Within r²SCAN, ordered In0.5Ga0.5P0.5Sb0.5 [P3m1] is found to have a wavenumber of the lowest-lying optical phonon at the Brillouin zone centre (negative if imaginary) of 37.48 cm-1. Nb5In [P4/mmm] was studied in PBEsol, where its wavenumber of the lowest-lying optical phonon at the Brillouin zone centre (negative if imaginary) equals 88.64 cm-1, its phonon-induced electrical resistivity parallel to the basal plane at 300 K equals 20.82 μΩ·cm, its ρc (phonon-limited, 300 K) equals 43.02 μΩ·cm, its total EPC strength λ equals 0.521 and its conduction-electron mean free path at 300 K equals 5.012 nm. BaTiAs2 [P63/mmc] was studied in SevenNet-0 (machine-learned potential), where its wavenumber of the lowest-lying optical phonon at the Brillouin zone centre (negative if imaginary) equals 51.37 cm-1. Within PBEsol, V2MoPd [P4/nmm] is found to have a wavenumber of the lowest-lying optical phonon at the Brillouin zone centre (negative if imaginary) of 53.65 cm-1, a phonon-induced electrical resistivity parallel to the basal plane at 300 K of 18.79 μΩ·cm, a ρc (phonon-limited, 300 K) of 33.77 μΩ·cm, a total EPC strength λ of 0.436 and a conduction-electron mean free path at 300 K of 6.361 nm. SbN9 [R-3] (at 8 GPa) was studied in HSE06+D3(BJ), where its wavenumber of the lowest-lying optical phonon at the Brillouin zone centre (negative if imaginary) equals 82.70 cm-1. RbSc2Br7 [Cmmm] was studied in r²SCAN, where its wavenumber of the lowest-lying optical phonon at the Brillouin zone centre (negative if imaginary) equals 33.88 cm-1, its mean high-frequency relative permittivity equals 4.067 and its polarization-averaged long-wavelength refractive index equals 2.017. Within LDA, rock-salt tin monoselenide (uniaxially strained by -1.5% along [111]) is found to have a wavenumber of the lowest-lying optical phonon at the Brillouin zone centre (negative if imaginary) of 42.97 cm-1. Within r²SCAN, gallium (Ga) [Cmcm] (under an applied pressure of 6 GPa) is found to have a wavenumber of the lowest-lying optical phonon at the Brillouin zone centre (negative if imaginary) of 61.01 cm-1. Within SevenNet-l3i5 (machine-learned potential), AlScZr2 [Pmm2] (remark: doubtful: it relaxed to a cell whose proportions differ from the given one's by over 8%) is found to have a wavenumber of the lowest-lying optical phonon at the Brillouin zone centre (negative if imaginary) of 82.17 cm-1. Within PBEsol, NbPd2Al [P4/mmm] (under an applied pressure of 2 GPa) is found to have a wavenumber of the lowest-lying optical phonon at the Brillouin zone centre (negative if imaginary) of 119.1 cm-1. Ba2Li [I4/mcm] (constrained to the Ba2Zn lattice) was studied in r²SCAN, where its wavenumber of the lowest-lying optical phonon at the Brillouin zone centre (negative if imaginary) equals -36.17 cm-1. SrBi2HfO6 [R3] (under an applied pressure of 3 GPa) was studied in SevenNet-l3i5 (machine-learned potential), where its wavenumber of the lowest-lying optical phonon at the Brillouin zone centre (negative if imaginary) equals 81.15 cm-1. NbCoIrSi2 [I-4m2] was studied in HSE06 (remark: doubtful: the cells may be in different spin or electronic states, so their differences needn't come from the stated change), where its wavenumber of the lowest-lying optical phonon at the Brillouin zone centre (negative if imaginary) equals 98.32 cm-1. A15 V3Ir (+2.25% shear deformation between [001] and [110]) was studied in PBEsol, where its wavenumber of the lowest-lying optical phonon at the Brillouin zone centre (negative if imaginary) equals 134.2 cm-1. BaMg2AgIn [I4mm] was studied in HSE06, where its wavenumber of the lowest-lying optical phonon at the Brillouin zone centre (negative if imaginary) equals 71.44 cm-1. ordered Ga0.5Al0.5N [P4/nmm] (+1.5% shear deformation between [110] and [001]) was studied in PBEsol, where its wavenumber of the lowest-lying optical phonon at the Brillouin zone centre (negative if imaginary) equals 157.1 cm-1, its average κL at 300 K equals 17.82 W/m·K, its lattice thermal conductivity perpendicular to the c axis at 300 K equals 20.03 W/m·K, its lattice thermal conductivity in the c direction at 300 K equals 13.40 W/m·K and its average lattice thermal conductivity of the isotopically pure crystal at 300 K equals 17.91 W/m·K. hafnium tetrachloride (HfCl4) [I-42m] (constrained to the TiCl4 lattice) was studied in PET-OMAD-S+D3(BJ) (machine-learned potential), where its wavenumber of the lowest-lying optical phonon at the Brillouin zone centre (negative if imaginary) equals 85.79 cm-1. RhCo5 [P4/mmm] was studied in r²SCAN, where its wavenumber of the lowest-lying optical phonon at the Brillouin zone centre (negative if imaginary) equals 106.1 cm-1. RbAgMgCl4 [I4mm] was studied in PET-OMat-S (machine-learned potential), where its wavenumber of the lowest-lying optical phonon at the Brillouin zone centre (negative if imaginary) equals -70.12 cm-1. LiSc2NbO6 [R3] (+4.5% (0001) biaxial strain) was studied in PBEsol0+SOC, where its wavenumber of the lowest-lying optical phonon at the Brillouin zone centre (negative if imaginary) equals 149.5 cm-1. BaSrScNbO6 [Cm] (-0.5% (001) biaxial strain) was studied in r²SCAN, where its wavenumber of the lowest-lying optical phonon at the Brillouin zone centre (negative if imaginary) equals 23.79 cm-1, its mean high-frequency relative permittivity equals 4.636 and its polarization-averaged long-wavelength refractive index equals 2.153. Sr2AuAs [Fm-3m] (constrained to the Ca2AuAs lattice) was studied in PBEsol, where its wavenumber of the lowest-lying optical phonon at the Brillouin zone centre (negative if imaginary) equals 86.97 cm-1. Ba2CuZnGe2 [P-6m2] was studied in PET-OMAD-S (machine-learned potential), where its wavenumber of the lowest-lying optical phonon at the Brillouin zone centre (negative if imaginary) equals 59.04 cm-1. Within PBEsol, ordered Ba0.5Sr1.5MgAs2 [Cm] (constrained to the BaSr3Mg2P4 lattice) is found to have a wavenumber of the lowest-lying optical phonon at the Brillouin zone centre (negative if imaginary) of 66.66 cm-1.